Crystal  Method  Remark  Electronic reaction energy [eV]  Reaction free energy with each gas at 1 bar (200 °C) [eV]  Reaction free energy with each gas at 1 bar (300 °C) [eV]  Reaction free energy with each gas at 1 bar (400 °C) [eV]
reaction MoCp(CO)2(NO)(g) + 11/16 CH3CH2OH(g) → Mo(s) + 7/8 CpH(g) + 1/8 CH2CHCCH(g) + 11/16 CH3CHO(g) + 3/2 CO2(g) + 5/8 HCN(g) + 3/16 N2(g)  rev-vdW-DF2  this method missed its lab check, putting depositions too far uphill  0.24  -1.46  -1.78  -2.10
the reaction 3 WOF4(g) + 3/4 (CH3)3CNH2(g) → W(s) + 2 WF6(g) + 3 CO(g) + 33/8 H2(g) + 3/8 N2(g)  r2SCAN+rVV10//rev-vdW-DF2  this method missed its lab check, putting depositions too far uphill  8.15  3.64  2.90  2.16